Calculated properties

DFT (PBEsol) run on Co₃Ga₄ (R3̄m) finished: a = 3.998 angstrom, cell length c = 19.22 angstrom
r2SCAN+rVV10 run on GeSb₄Se₄ (P3̄m1), arsenic dopant on a germanium site, on 1 of 4 sublattice sites finished: a = 4.099 angstrom, cell length c = 16.70 angstrom, doped-site bond distance d_avg, averaged over the 6 nearest neighbours = 2.792 angstrom, ΔV/V (per-atom volumes) = -0.386 %
DFT (r2SCAN) run on Ag₅Mg₅Zn₂ (C2/m) finished: a = 7.924 angstrom, unit-cell parameter b = 4.586 angstrom, cell length c = 12.24 angstrom
DFT (r2SCAN) run on As₂CaCu₂ (P4/nmm) finished: a = 4.153 angstrom, cell length c = 10.20 angstrom, volumetric mass density = 5.983 g cm⁻³, mean nearest-neighbour (NN) spacing = 2.566 angstrom, minimum distance between any two atoms = 2.365 angstrom
DFT (PBEsol) run on Co₈Nb₃Pt (P3m1) (remark: not the ground state) finished: a = 4.671 angstrom, cell length c = 7.650 angstrom
DFT (r2SCAN) run on rock-salt lead telluride, tantalum dopant on a lead site, on 1 of 16 sublattice sites finished: a = 6.494 angstrom, doped-site bond distance d_avg, averaged over the 6 nearest neighbours = 2.961 angstrom, ΔV/V (per-atom volumes) = -1.962 %
DFT (r2SCAN) run on lacunar spinel AlS₈V₄ (F4̄3m), oxygen dopant on a sulfur site (3-fold site), with 12.5% oxygen (remark: doubtful: the cells may be in different spin or electronic states, so their differences needn't come from the stated change) finished: a = 9.654 angstrom, doped-site bond distance d_avg, averaged over the 3 nearest neighbours = 1.937 angstrom, ΔV/V (per-atom volumes) = 0.636 %
DFT (r2SCAN) run on Mg3Nb6O11 (P-3m1), Cu substituting for Mg (4-fold site), 1 in 6 finished: a = 6.049 angstrom, cell length c = 7.468 angstrom, doped-site bond distance d_avg, averaged over the 4 nearest neighbours = 2.042 angstrom, ΔV/V (per-atom volumes) = 0.028 %
DFT (r2SCAN) run on GeO₈Zr₃ (I4̄2m), tungsten dopant on a germanium site, on 1 of 4 sublattice sites finished: a = 5.035 angstrom, cell length c = 10.47 angstrom, doped-site bond distance d_avg, averaged over the 4 nearest neighbours = 1.937 angstrom, ΔV/V (per-atom volumes) = 0.572 %
DFT (r2SCAN) run on YAuAgAl (F-43m) finished: a = 6.785 angstrom, volumetric mass density = 8.947 g cm⁻³, mean nearest-neighbour (NN) spacing = 2.938 angstrom, minimum distance between any two atoms = 2.938 angstrom
DFT (r2SCAN) run on RuO2 (Pa-3), Pt substituting for Ru, 1 in 8 finished: a = 4.849 angstrom, doped-site bond distance d_avg, averaged over the 6 nearest neighbours = 2.021 angstrom, ΔV/V (per-atom volumes) = 0.685 %
DFT (r2SCAN) run on Zr2VFe3 (R-3m), Hf substituting for Zr, 1 in 8 (remark: doubtful) finished: a = 5.089 angstrom, cell length c = 12.28 angstrom, doped-site bond distance d_avg, averaged over the 16 nearest neighbours = 2.995 angstrom, ΔV/V (per-atom volumes) = -0.386 %